DFT results

AuAsO2 in #166; PET-OMat-S (machine-learned potential); lowest q = 0 optical phonon frequency ν_opt (minus sign if imaginary) -133.9 1/cm
cubic Laves phase HfMo2; r²SCAN; near-Fermi-level density of states (DOS, window half-width ≈ 0.2 eV) 0.488 states/eV per atom